DFT results

According to PBEsol, a neutral Cu-on-Pt antisite in PtPd4Cu3 [Pmma] (32-atom cell, from the pure elements) has a defect formation energy of 0.0 eV. At the PBEsol level, orthorhombic LaAl [Cmcm, #63] shows a volume of 25 Å³ per atom. At the HISS level, a neutral cobalt-on-ruthenium antisite (Co_{Ru}) (site 1 of 4) in orthorhombic Ru7CoAl8 [Cmmm, #65] (32-atom supercell) shows a density of states within about 0.4 eV of the Fermi level of 0.420 states/eV per atom. At the HSE06 level, hexagonal Zr3Ti3Ge2P [P-62m, #189] (remark: doubtful: it includes the strain energy of another functional's geometry) shows an energy of formation of -1.0 eV per atom. According to PBEsol, tetragonal MgLa3Y2 [P4/mmm, #123] has an energy of formation of 0.0 eV per atom. According to rVV10, a sheet of HfZrSSe3 [Cm] (1 layer) has an electron affinity of 5.2 eV. At the PBEsol level, Ge substituting for As in Sc3As2Se [C2/m] (1 in 10) shows a density of states within about 0.4 eV of the Fermi level of 0.280 states/eV per atom. According to PBEsol, tin substituting for antimony (Sn_{Sb}) (site 3 of 4) in trigonal InAl5As2Sb4 [P3m1, #156] (1 out of 12) has a computed gap between filled and empty levels of 0.000 eV. According to PBEsol, a neutral vanadium vacancy defect (Va_{V}) (site 1 of 2) in tetragonal CaHfV2O8 [I-4m2, #119] (36-atom supercell) has a computed widest gap near the Fermi level of 1.333 eV and a computed gap between filled and empty levels of 0.213 eV. At the HSE06+D3 level, rhombohedral Sr2SeBr2 [R-3m, #166] shows a volume of 35 Å³ per atom. According to r2SCAN, hafnium substituting for zirconium (Hf_{Zr}) in orthorhombic ZrMoSi4C6 [Pmm2, #25] (1 out of 4) has a density of states within about 0.4 eV of the Fermi level of 0.178 states/eV per atom. At the HSE06 level, rhombohedral CdSnCl6 [R-3, #148] shows a volume of 26 Å³ per atom.